(100) intermetallic Mn5Fe2 surface (space group C2/c, No. 15), 10.7 Å film / PBEsol (remark: doubtful) / average nearest-neighbor distance: 2.354 Å / z_max − z_min of the slab's atomic positions: 9.970 Å / shortest interatomic distance d_min: 2.340 Å